Computed values

- O adatom on Au(111): r2SCAN+rVV10 shortest distance to an Au atom at the transition state of the lowest-barrier hop 2.06 Å, height above the topmost atom of the clean surface at the saddle point of the lowest-barrier hop 1.27 Å, Bader charge at the saddle point for the most favorable hop -0.80 e, abs(m_s) of the adatom from Hirshfeld partitioning, saddle point of the lowest-barrier hop 0.00 Bohr magnetons